DFT results

Compound	Case	Functional	d$_{min}$(Sn-W) at the Sn solute [Å]	Sn solute charge from Bader analysis [e]	V$_{Vor}$(Sn solute) [Å³]
bcc W Σ5 (310)[001] symmetrical tilt grain boundary with Sn impurity	most stable site, one solute atom per 0.79 nm²	DFT-r2SCAN	2.72	-0.05	18.9